DFT results

## Zr₂Ni₂Sn (Cmmm, No. 65)
r²SCAN results
mean interband ε2 from 800 to 2500 nm: 29

## La₂Ni₃ZnAs₄ (P4̄m2, No. 115)
r²SCAN results
mean interband ε2 from 800 to 2500 nm: 28